Y2GeSiO7 [Cm], -1% uniaxial strain along [001] by HSE06@PBE → theoretical smallest valence-to-conduction band gap at the same k-point 6.158 eV
trigonal Co10Fe3Pd [#156] by EAM (force field) → bulk modulus B 170 GPa